DFT results

Compound	System	Theory	Effective coordination number of N	Mean bond length of N [Å]
layered hexagonal Al0.67Sc0.33N alloyed with B (8.33% of the cation sublattice), flat layers imposed	epitaxial constraint: wurtzite-phase (0001), biaxial strain -3%, single quasirandom configuration, Al28Sc16B4N48	r2SCAN+rVV10	2.8	1.775